Compound	Symmetry	Method	Result
Y2Cu2TeSe3	No. 8	HSE06 hybrid DFT	calculated band gap 1.77 eV
GaAl3P4	P21	r2SCANh	formation energy -0.71 eV/atom